Computed values

monoclinic HfO2 (P21/c), Ba on Hf's site next to interstitial F, charge -1, on the O site with 3 Hf at 2.04 to 2.14 Å
functional: DFT-r2SCAN
Bader charge of O (one atom 1.6 Å from the defect's centre): -0.68 e
Bader charge of Hf (one atom 2.4 Å from the defect's centre): 2.63 e
Bader charge of Hf (one atom 2.7 Å from the defect's centre): 2.61 e
Bader charge of O (mean over 2 atoms 2.8 Å from the defect's centre, the lower in value of 2 sorts there): -1.31 e
Bader charge of O (one atom 2.8 Å from the defect's centre, the higher in value of 2 sorts there): -0.76 e
Bader charge of O (one atom 2.9 Å from the defect's centre): -1.32 e